First-principles data

With r²SCAN, we obtain for Ba2ZrPbO6 (space group Fm-3m) a calculated electronic band gap of 2.73 eV.

Calculations on RhPt$_2$Ni (space group P3m1) with GGA-PBE yield a calculated electronic band gap of 0.00 eV.

Calculations on Ba$_2$VNbO$_6$ (space group P4/mmm) with MS2 yield a calculated electronic band gap of 0.00 eV.

With GGA-PBE, we obtain for ZrHfSiGe (space group Pmm2) a calculated electronic band gap of 0.00 eV.

Calculations on MgCdW$_2$O$_8$ (space group P2) (under uniaxial strain of +3.6% in the [001] direction, other dimensions fixed) with r²SCAN yield a calculated electronic band gap of 3.46 eV.

With r²SCAN, we obtain for V2CSi (space group R-3m) (on the lattice of Ta2CSi) a calculated electronic band gap of 0.00 eV.

With TASK, we obtain for rocksalt magnesium monosulfide (space group Fm$\bar{3}$m) (under biaxial strain of +0.75% in the (111) plane) a calculated electronic band gap of 5.03 eV.

Calculations on Li2SrTaNbS7 (space group Cmmm) with SCAN yield a calculated electronic band gap of 0.00 eV.

Calculations on MgPb$_2$Zn$_3$Se$_6$ (space group P31m) with GGA-PBEsol yield a calculated electronic band gap of 0.48 eV.

Calculations on Y2TaNbO8 (space group P2) with HSE yield a calculated electronic band gap of 5.10 eV.

With HSE06@PBE, we obtain for Ga$_6$P$_5$As (space group P$\bar{4}$m2) (uniaxial [100] strain of -1%) a calculated electronic band gap of 2.00 eV.

With GGA-PBEsol, we obtain for CoNi$_7$Ge$_4$Si$_4$ (space group Pm) a calculated electronic band gap of 0.00 eV.

Calculations on Li$_2$Ca$_2$Mg$_2$O$_5$ (space group P$\bar{3}$m1) (constrained to the Li$_2$Sr$_2$Mg$_2$O$_5$ lattice) with HSE06@PBE yield a calculated electronic band gap of 5.19 eV.

Calculations on lutetium orthoaluminate (space group R$\bar{3}$c) with mBJ yield a calculated electronic band gap of 7.03 eV.

Calculations on TaVO$_5$ (space group Pm) with LDA yield a calculated electronic band gap of 0.54 eV.

Calculations on GeSiN$_2$O (space group P2$_1$) (under biaxial strain of -2% in the (100) plane) with PBE0@PBE yield a calculated electronic band gap of 6.08 eV.

With GGA-PBE, we obtain for ordered Mg$_{0.5}$Cd$_{0.5}$Se (space group R3m) (+1% (10$\bar{1}$0) biaxial strain, out-of-plane dimension fixed) a calculated electronic band gap of 1.18 eV.

With HSE, we obtain for ordered Sc$_{0.25}$Al$_{0.75}$N (space group P3m1) (at p = 8 GPa) a calculated electronic band gap of 4.35 eV.

With GLLB-SC, we obtain for Sc$_2$Ti$_2$O$_7$ (space group C2/m) a calculated electronic band gap of 6.16 eV.

With HSEsol, we obtain for silver chromium disulfide (space group R3m) (under biaxial strain of +1% in the (0001) plane) a calculated electronic band gap of 1.79 eV.

With GW (G₀W₀@PBE), we obtain for tausonite (strontium titanium oxide) a calculated electronic band gap of 3.19 eV. Experiment gives it a band gap of 3.2 eV (bulk).

Calculations on Cd4S3Se (space group Amm2) with GGA-PBE yield a calculated electronic band gap of 0.79 eV.

With HSE, we obtain for stannite-type Cu$_2$ZnGeTe$_4$ (under biaxial strain of +1% in the (001) plane) a calculated electronic band gap of 0.32 eV.

Calculations on In$_2$AlAs$_3$ (space group Pm) with HSE06@PBE yield a calculated electronic band gap of 0.97 eV.